{"formula": "Ag2CdSiSe4", "sg": "I-42m", "xc": "r2SCAN+rVV10", "G-modulus [GPa]": 12.7, "Young's modulus of elasticity [GPa]": 35.6, "Poisson ratio": 0.40, "density [g cm⁻³]": 5.52, "K [GPa]": 57.5, "AU": 0.48}
{"formula": "Ca4Mg3Ag", "sg": "P4/mmm", "xc": "DFT-r2SCAN", "G-modulus [GPa]": 14.6, "Young's modulus of elasticity [GPa]": 37.5, "Poisson ratio": 0.28, "density [g cm⁻³]": 2.39, "K [GPa]": 29.0, "AU": 1.7}
{"formula": "YbTcRhSi2", "sg": "I-4m2", "xc": "DFT-r2SCAN", "DOS at the Fermi level [per eV per atom]": 1.02}
{"formula": "F₁₂FeTa₂", "sg": "P1̄", "xc": "r2SCAN+U+rVV10", "rate of change of the band gap with pressure [meV/GPa]": -54.8, "calculated band gap volume deformation potential [eV]": 1.25, "calculated aV (lowest direct gap) [eV]": 1.32, "normalized volume derivative of the magnetic moment, (V/M)(dM/dV)": 0.00, "K [GPa]": 22.8}
{"formula": "CuFe₃Pd₄", "sg": "I4/mmm", "xc": "DFT-r2SCAN", "CIELAB lightness L*": 82, "a*": 0.00, "b*": 1, "chroma (C*ab)": 1}
{"formula": "BaPRuSn", "sg": "P4/nmm", "xc": "r2SCAN+rVV10", "average QTAIM charge of Ba [e]": 1.26, "average QTAIM charge of Ru [e]": -0.14, "average QTAIM charge of Sn [e]": -0.46, "average QTAIM charge of P [e]": -0.66}
{"formula": "Zr6PtBi", "sg": "Pm-3", "xc": "DFT-r2SCAN", "CIELAB lightness L*": 85, "a*": 4, "b*": 9, "chroma (C*ab)": 9}
{"formula": "CeK₃Np₂S₆", "sg": "C2/m", "xc": "r2SCAN+rVV10", "net magnetization [μB per atom]": 0.75}
{"formula": "Al₂CaPd₂", "sg": "I4/mmm", "xc": "DFT-r2SCAN", "dNN(Pd–Al) [Å]": 2.47, "dNN(Ca–Pd) [Å]": 3.25}
{"formula": "Ag3HfTe4", "sg": "P-43m", "xc": "r2SCAN+rVV10", "per-atom electron population of the occupied Ag(4d) states": 9.8, "mean energy of the filled silver 4d states measured from the Fermi level [eV]": -4.16, "per-atom electron population of the occupied Hf(5d) states": 3.0, "mean energy of the filled hafnium 5d states measured from the Fermi level [eV]": -2.02, "per-atom electron population of the occupied Te(5s) states": 1.8, "mean energy of the filled tellurium 5s states measured from the Fermi level [eV]": -10.76}
{"formula": "CNTS", "sg": "P1", "xc": "DFT-r2SCAN", "stiffness coefficient c45 [GPa]": 1.8, "stiffness coefficient c46 [GPa]": -2.7, "stiffness coefficient c56 [GPa]": 11.0}
{"formula": "BaSrZn2In2", "sg": "P-3m1", "xc": "DFT-r2SCAN", "imaginary part of the interband dielectric function at 0.5 eV": 19, "imaginary part of the interband dielectric function at 0.75 eV": 31, "imaginary part of the interband dielectric function at 1 eV": 37, "imaginary part of the interband dielectric function at 1.25 eV": 28, "imaginary part of the interband dielectric function at 1.5 eV": 25, "imaginary part of the interband dielectric function at 2 eV": 14}